DFT results

## WFe2Al (P4/mmm)
DFT (PBEsol) results
density of electronic states g(E) within roughly 0.4 eV on either side of the Fermi level: 0.882 states/eV per atom

## Mg3Sc5MnSi6 (C2/m), pair in the far arrangement
DFT-LDA results
density of electronic states g(E) within roughly 0.4 eV on either side of the Fermi level: 0.447 states/eV per atom
degree of spin polarisation around EF: 5.65 %
total magnetic moment per cell: 7.052 μB
largest single-site spin moment (m_max): 3.872 μB